SrCaCu4O4 in #119, applied [100]–[001] shear of +6.75%
functional: HSE06
remark: doubtful: the cells may differ in a second way, such as a distortion that only some of them made, so their differences needn't come from the stated change
theoretical smallest direct gap: 2.950 eV
hole mass (harmonic mean over directions): 3.462 m_e
energy relative to the unstrained cell: 4.987 meV/atom
shear stress: 2.095 GPa